Simulation summary

Calculations on a neutral Se monovacancy (V_Se) (site 1 of 3) in Pb6Se5Te [#12] (36 atoms per supercell) with HSE06 (remark: doubtful) yield a calculated widest gap near the Fermi level of 0.313 eV.